Calculated properties

When a Zn atom (bonded to 3 O and 1 H; to 4 O without the defect; 1.74 Å from the defect) at an O vacancy holding two H (charge 0; as two H on metals; the missing O was bonded to 4 Zn; nearest metals Zn at 1.9 Å, Zn at 1.9 Å, Zn at 1.9 Å, Zn at 2.2 Å and Ga at 3.5 Å) in amorphous In-Ga-Zn-O (In:Ga:Zn = 5:1:6) is calculated with HSE06 on r²SCAN geometries (remark: such values missed their lab check; a learned potential made the glass), the nuclear quadrupole coupling constant C_Q of ⁶⁷Zn is -21.7 MHz. When the W–vacancy complex (W_Hf–Vac_O) in baddeleyite-type HfO₂ (charge 0, spin 1, on the O site with 4 Hf at a mean 2.20 Å, about C1 symmetry, nucleus: Hf with 6 O at 2.02 to 2.24 Å, 3.36 Å from the atom with the most spin) is calculated with PBEsol on HSE06 geometries (remark: hardly checked against measurements for such a metal; the isotropic part lacks core polarization), the A_iso(¹⁷⁷Hf) is -7.19 MHz and the ¹⁷⁷Hf dipolar HFC A_dip (A∥ = A_iso + 2A_dip) is -0.38 MHz. When an N atom (in NH; bonded to H, and to 3 Cu of the surface) of the adsorbed product of the step NH2* → NH* + H* (earlier: NH2 is adsorbed alone) on bare Cu(111) (coverage 1.14 per nm²) is calculated with r²SCAN+rVV10 (remark: the product may have lower forms), the r(N-H) is 1.01 Å, the distance from N to the nearest surface Cu atom is 1.87 Å, the longest N–Cu bond length to the surface is 1.90 Å and the height z (z = 0 at the top heavy atom of the adsorbate-free surface) is 1.2 Å. We ran rev-vdW-DF2//r²SCAN+rVV10 on the etch step *OH + *OH → *O + H2O(g) (H2O forming from OH and a neighbouring OH; once the site has reacted with 2 HF) on bare (001) face of tetragonal-phase SrTiO₃, terminated by a TiO₂ plane (surface unit cell of 1.21 nm²) (remark: not checked against measurements; a higher saddle may lie on the way; the initial surface may have a lower form) and found that its overall activation energy with desorption included, taken as the largest climb from any state to a later one is 1.09 eV. We ran HSE06 on r²SCAN geometries on a Ga atom (bonded to 4 O; 2.37 Å from the defect) at an O vacancy holding two H (charge +2; as one H on metal and a hydroxyl; the missing O was bonded to 2 In and 1 Ga; nearest metals In at 2.0 Å, In at 2.1 Å, Ga at 2.8 Å, Ga at 3.0 Å and Ga at 3.4 Å) in amorphous In-Ga-Zn oxide (In:Ga:Zn = 3:2:1) (remark: such values missed their lab check; a learned potential made the glass) and found that its ⁷¹Ga quadrupole coupling C_Q (eQV_zz/h) is -23.4 MHz. We ran PBE0-D3(BJ)/SMD//B3LYP-D4 on HF-mediated Si–N bond cleavage in the Si(OH)₃-NHSi(NH₂)₃ cluster model of SiN_x in water (1 M etchant, 3 more waters treated explicitly, associative channel) (remark: this method missed its lab check) and found that its Gibbs free energy of association of the separated reactants into the reactant complex at 25 °C is -18.8 kJ/mol, its Gibbs free energy change at 25 °C from the separated reactants to transition state 1 (Si-F bond-forming step) is 38.1 kJ/mol, its free energy ΔG of the reaction intermediate referenced to infinitely separated reactants (adduct, 25 °C) is -10.7 kJ/mol, its ΔG_TS2 relative to the free reactants (Si-N breaking, T = 25 °C) is -5.7 kJ/mol and its free energy of the product complex with respect to the isolated reactants at 25 °C is -36.1 kJ/mol. When the Al–B complex (Al_B–B_N) in h-BN (at the measured lattice, charge +3, spin 1/2, about Cs symmetry, nucleus: B with 2 N at 1.40 to 1.43 Å, 3.01 Å from the atom with the most spin, mean of 2 alike) is calculated with r²SCAN on HSE06 geometries, the boron-11 quadrupole coupling constant (QCC) is -3.57 MHz and the Voronoi atomic spin population ρ is 0.040 electrons. When the gas-phase reaction RuO(NH₂)₂F₂ + NH₃ → RuO(NH₂)₃F + HF is calculated with transition-state theory with Eckart tunneling on PBE0-D3(BJ)//ωB97X-D3(BJ) (ωB97X-V for some structures) (remark: the same calculation in ωB97M-V missed its lab check on rates), the decadic logarithm of the reaction rate constant in cm³ per molecule per second at 100 °C in the high-pressure limit is -17.5, the decadic logarithm of the reaction rate constant in cm³ per molecule per second at 200 °C in the high-pressure limit is -16.7, the decadic logarithm of the reaction rate constant in cm³ per molecule per second at 300 °C in the high-pressure limit is -16.2 and the decadic logarithm of the reaction rate constant in cm³ per molecule per second at 400 °C in the high-pressure limit is -15.8. We ran PBEsol on rescaled r²SCAN geometries on interstitial Br in TiAl3 (I4/mmm) (most stable site, Br takes a site of Al and pushes that atom out, Br next to 6 Al and 3 Ti, host Al displaced off the lattice sites, Br taken from HBr with release of H2) (remark: not checked against measurements) and found that its E_sol (no ZPE) is 4.78 eV and its heat of solution with the ZPE correction calculated in r2SCAN is 4.77 eV. When a surface Al atom (bonded to F and 3 N; 1.7 Å below the adsorbate-free surface's top heavy atom; one of 2 alike) beside intact adsorbed TiCl4 on AlN(0001) with 0.75 F per top-layer Al atom (1.00 nm⁻² coverage) is calculated with PBEsol ΔSCF on r²SCAN+rVV10 geometries (remark: its lab check passed, but had no case like this; the slab has an unscreened polarization field; the slab's own field lowers the top's lines by roughly 0.55 eV against the substrate's; a bond of the surface opens), the EB(Al 2p3/2) − EB(substrate Al 2p3/2) is -0.31 eV. We ran DFT-HSE06 on interstitial O near the interfaces of ZrO₂ over SiO₂ on Si(001) (0.2 Å into the amorphous SiO2 from interface 3, the second interface of SiO2 with ZrO2, bonded to 1 O + 2 Zr at charge 0, bonded to 2 Zr at charge -2) (remark: one site in one model; one charge is only metastable; the defect moves or rebonds away from this site; not converged with the cell's size; its depth differs with its charge; this method missed its lab check; includes rebonding) and found that its ΔQ (-1/-2) is 14.4 amu^½ Å. We ran harmonic transition-state theory on rev-vdW-DF2 on the reaction SiH3CH3* → CH3* + SiH3* on Si-terminated PtSi(011) (axes b < a < c) precovered with 6.3 Cl per nm² (1.58 nm² surface supercell) (remark: this method missed its lab check on clean surfaces' barriers; only an estimate, as no saddle converged) and found that its decadic logarithm of the reactive sticking coefficient at 300 °C in the absence of blocking by the layer is -21.3. When the etch step (*Ge)(*GeF)2GeF + H2O(g) → (*Ge)(*GeF)2Ge(OH) + HF(g) (H2O replacing F) on Ge(110) with a single fluorine atom chemisorbed on each first-layer germanium atom (1.36 nm² supercell) is calculated with r²SCAN+rVV10 (remark: its k-points omit Γ, so the gap may be too wide), the highest occupied level of the slab relative to the vacuum level before reaction is -7.59 eV, the energy of the lowest unoccupied state of the initial slab, referenced to vacuum is -5.52 eV, the slab HOMO energy vs. vacuum after reaction, with any gas-phase product removed is -7.45 eV and the vacuum-referenced energy of the slab's lowest unoccupied state after reaction and desorption of any volatile product is -5.41 eV. When P interstitial migration in TaN (P6̄2m, no. 189) (P on the N site with that atom kicked out in the ground state, along the fastest diffusion direction, [001], at 1 bar P2, assuming a dilute solution and no compound formation) is calculated with PBEsol + harmonic transition-state theory on rescaled r²SCAN geometries and vibrations (remark: not checked against measurements; the small cell strains the interstitial, raising its energy; the small cell strains the saddle, raising its energy; one saddle of the network is mostly a move of host atoms, with an assumed prefactor; a lower path may have been missed), the log10 permeability in atoms/(m·s) at 100 °C is -94.7, the log10 permeability in atoms/(m·s) at 400 °C is -45.0 and the log10 permeability in atoms/(m·s) at 800 °C is -22.0. We ran harmonic transition-state theory on optB88-vdW//rev-vdW-DF2 on the reaction TiO(CH3CH(CH3)O)2* → TiO(CH3CH(CH3)O)* + CH3CH(CH3)O* on N/Ti-terminated TiN(100) (remark: the same calculation in rev-vdW-DF2 missed its lab check on barriers) and found that its log₁₀ of the forward rate constant kf (s⁻¹) at 200 °C is -7.8, its log₁₀ of the forward rate constant kf (s⁻¹) at 300 °C is -4.2, its log₁₀ of the forward rate constant kf (s⁻¹) at 400 °C is -1.8 and its log10 of the reverse reaction rate per site in s⁻¹ at unit coverages and 300 °C is 5.8. We ran r²SCAN+rVV10 on rescaled r²SCAN geometries on N interstitial migration in Ti₂AlC (P6₃/mmc, no. 194) (remark: not checked against measurements; reaching this path from the most stable site may cost more) and found that its diffusion barrier in the (001) plane without zero-point correction is 1.44 eV and its activation energy for migration in the (001) plane including r2SCAN zero-point energy is 1.41 eV. We ran LAK on r²SCAN geometries on an O atom (bonded to 2 In and 2 Ga; 3.09 Å from the defect) at interstitial H (charge -1; as H on metal; nearest metals Ga at 1.7 Å, Ga at 1.9 Å, In at 3.3 Å, Ga at 3.4 Å and Ga at 3.4 Å) in In-Ga-O in the amorphous phase (In:Ga at. ratio 1:2) (remark: such values missed their lab check; a learned potential made the glass; usually not the lowest form at this charge) and found that its nuclear quadrupole coupling constant C_Q of ¹⁷O is -3.47 MHz. We ran binary-encounter-Bethe (BEB) theory on G0W0 levels//ωB97X-D3(BJ) on gaseous YCl2 (name: yttrium dichloride) (remark: not checked against measurements) and found that its maximum total EI cross section is 12.3 Å² and its position of the maximum in the electron ionisation cross-section is 62 eV. We ran r²SCAN on HSE06 geometries on Zr substituting for La (Zr_La) in A-La₂O₃ (charge 0, spin 1/2, about Cs symmetry, nucleus: La with 7 O at 2.37 to 2.95 Å, 3.57 Å from the atom with the most spin, mean of 2 alike) (remark: hardly checked against measurements for such a metal; this charge is never the stable one; the isotropic part lacks core polarization) and found that its A_iso(¹³⁹La) is -7.56 MHz and its anisotropic HF constant b of ¹³⁹La (defined by A∥ = a + 2b) is 4.57 MHz. When the Sb–Se complex (Sb_Si–Se_Si) in Si (charge 0, spin 1/2, about C3v symmetry, nucleus: Sb with 3 Si at 2.54 to 2.55 Å, part of the defect, 3.94 Å from the atom with the most spin) is calculated with DD-PBE0 on HSE06 geometries (remark: probably depends on the cell's size; rough, as it's sensitive to the k-mesh; the isotropic part lacks core polarization), the isotropic ¹²¹Sb hyperfine coupling constant is 176 MHz and the axial hyperfine parameter b of ¹²¹Sb (A∥ = A_iso + 2b) is 1.12 MHz. We ran DFT-HSE06 on the Zr–vacancy complex (Zr_Si–Vac_O) in alpha-quartz SiO₂ (P3₂21, no. 154) (total spin moment of 1 μB in the +1 charge state and 0 μB in the 0 charge state) (remark: one charge is never the lowest (negative U); such values missed their lab check) and found that its structural relaxation energy of the q = +1 state from the atomic positions of the q = 0 state is 1.42 eV, its Huang–Rhys factor in charge state +1, starting from the geometry of charge state 0 is 32, its accepting-mode phonon energy ħΩ for charge state +1, along the +1/0 configuration coordinate is 37 meV, its structural relaxation energy of the q = 0 state from the atomic positions of the q = +1 state is 1.57 eV, its Huang–Rhys factor in charge state 0, starting from the geometry of charge state +1 is 30 and its accepting-mode phonon energy ħΩ for charge state 0, along the +1/0 configuration coordinate is 46 meV. We ran DFT-HSE06 on the F–vacancy complex (F_O–Vac_O) in cubic Y₂O₃ (Ia3̄, no. 206) (charge 0, spin 1/2, about C1 symmetry, nucleus: Y with 6 O at 2.26 to 2.34 Å, 3.75 Å from the atom with the most spin) and found that its Voronoi atomic spin population ρ is 0.080 electrons, its s contribution to the site's PAW-sphere spin magnetisation is 0.003 electrons, its p-orbital spin population in the atom's PAW sphere is 0.008 electrons, its d-orbital spin population in the atom's PAW sphere is 0.044 electrons and its f-electron spin density integrated over the atomic PAW sphere is 0.002 electrons. We ran DFT-r2SCAN on Ir diffusion by exchange with a vacancy in Ni₃Si (Pm3̄m, no. 221) (substitutional on the Ni site, paired with a Ni vacancy, chemical potentials limited by the elemental phases or spontaneous vacancy formation, competing compounds neglected) (remark: this method missed its lab check; diffusion in real samples may be far faster) and found that its Ea for diffusion, equilibrium cv, Ni-rich is 2.84 eV and its Ea for diffusion, equilibrium cv, Si-rich is 2.26 eV. When antipolar orthorhombic (Pbca) Hf0.5Zr0.5O2 with uncompensated vacancies on 3.12% of the O sites (clamped to the polar phase's (111) plane at +2% biaxial strain, in its own lowest orientation, one quasi-random Hf16Zr16O62 cell) is calculated with r²SCAN+rVV10, the average AIM (Bader) charge of Hf is 2.72 e, the average AIM (Bader) charge of Zr is 2.55 e and the average AIM (Bader) charge of O is -1.36 e. When an ordered monolayer of the silanetriol C4H12O3Si (O-H* + R-Si(OH)3 → O-Si(OH)2R* + H2O, R = butyl) on hydroxylated α-Al2O3(1-102), with 4.1 terminal OH and 4.1 bridging OH per nm² (4.11 molecules per nm², 1 per cell) is calculated with rev-vdW-DF2 (remark: this kind of calculation missed its lab check; such tilts were far too large; the silanes aren't cross-linked), the tilt angle of the tails relative to the surface normal is 54 degrees. When the band of the N-H stretch of weakly hydrogen-bonded NH bonded to Hf and Si (one mode per cell) at the reacting site before the step N-Hf(NH2)(NEtMe)2* + NH3 → N-Hf(NH2)2(NEtMe)* + HNEtMe (earlier: Hf(NEtMe)4 binds at N-H and loses NEtMe as HNEtMe, then NH3 replaces the grafted group's NEtMe with NH2, releasing HNEtMe) on β-Si3N4(0001) with 6.0 NH2 and 6.0 NH per nm² (1.5 nm² cell) is calculated with r²SCAN+rVV10 (remark: not checked against measurements), the absolute IR intensity A per cell (E-field perpendicular to the surface) is 2.8 km/mol. When the ligand transfer F* + Zn(C2H5)2 → C2H5* + ZnF(C2H5), which hands C2H5 to a top Al atom (originally bonded to 5 F) on amorphous-state AlF₃ (surface unit cell of 1.39 nm²) is calculated with rev-vdW-DF2//r²SCAN+rVV10 (remark: not checked against measurements; one site of one small amorphous model), the energy of the lowest-energy bound state located relative to the separated reactants is -1.19 eV and the reaction energy from the deepest bound state found to the separated products is 1.79 eV. We ran r²SCAN+rVV10 on WF₆ on clean 4H-SiC(112̄0) (associative (non-dissociative) adsorption at 0.93 nm⁻²) (remark: partly dissociated, with a bond stretched by over 18%; the gap nearly closes, so it's sensitive to the cell and method; at best metastable, as a reacted form is lower in r2SCAN+rVV10) and found that its shortest adsorbate–surface W–C distance is 2.08 Å, its shortest adsorbate–surface F–Si distance is 1.69 Å and its largest W-F bond length change upon adsorption is 0.477 Å. We ran r²SCAN on HSE06 geometries on the Sn–O complex (Sn_Ga–Oᵢ) in β-Ga₂O₃ (C2/m, no. 12) (charge 0, spin 1/2, on the Ga site with 6 O at a mean 2.00 Å, about C1 symmetry, nucleus: Ga with 6 O at 1.86 to 2.20 Å, 3.37 Å from the atom with the most spin) (remark: this charge is never the stable one) and found that its e²qQ/h for ⁶⁹Ga is -24.2 MHz and its Voronoi atomic spin population ρ is -0.002 electrons. When the reaction SiCl2F2* → SiCl2F* + F* on Si/Ti-terminated Ti5Si3(0001) is calculated with harmonic transition-state theory on rev-vdW-DF2 (remark: this method missed its lab check on barriers; the program warned about an electronic state; the barrier may be too low, as DFT didn't follow the whole path; it probably has a faster way to split), the log₁₀ of the forward rate constant kf (s⁻¹) at 200 °C is 10.9, the log₁₀ of the forward rate constant kf (s⁻¹) at 300 °C is 11.2, the log₁₀ of the forward rate constant kf (s⁻¹) at 400 °C is 11.4, the log10 of the reverse reaction rate per site in s⁻¹ at unit coverages and 300 °C is -1.9 and the log₁₀ of the surface reaction probability per collision from the gas phase at 300 °C is 0.0. When CuBe (Pm3̄m, no. 221) (sheared along [001] on (110), cell otherwise free to relax) is calculated with DFT-PBEsol (remark: not checked against measurements; in r2SCAN an instability sets in before the peak), the shear strain (engineering) at peak stress is 24.5 %. We ran HSE06 on r²SCAN geometries on In-site-doped InAs (F-43m) with 5.6×10²⁰ Ca atoms per cm³ (3.12% of that sublattice) (ordered neutral dopants, r2SCAN+rVV10 lattice parameters of the pristine host, spin-orbit coupling neglected) (remark: this method missed its lab check) and found that its calculated band gap change of the undoped host at the same hole concentration in a jellium background is -0.008 eV, its absorption-edge upshift ΔE (undoped host + jellium, same hole concentration p) is 0.382 eV, its conductivity effective mass of the undoped host with an equal hole concentration in jellium is 0.449 m_e and its unscreened plasma energy Ep of the host crystal with the same hole density compensated by jellium instead of dopant ions is 1.31 eV.